DFT results

compound	case	functional	remark	effective activation Gibbs energy at 25 °C (maximum rise above the lowest preceding minimum, reactants included) [kJ mol⁻¹]	log10 k (Eyring, per bond, k in s⁻¹, 25 °C, pure water)
P–O bond cleavage by H2O in the PSG cluster model PO(OH)₂-OSi(OH)₃ in aqueous solution	model with 3 extra explicit waters, reacting associatively in pure water	PBE0-D3(BJ)/SMD//B3LYP-D4	this method missed its lab check	139.3	-11.6